Computed values

- O vacancy near the interface of nitrided SiO2 on Si0.75Ge0.25(110) strained to Si, 2-coordinated site (all Si) in amorphous SiO2, 0.6 Å away from interface 1: HSE06 (remark: one site in one model; shallow levels aren't counted) sole stable charge state within the Si0.75Ge0.25 band gap 0.00 e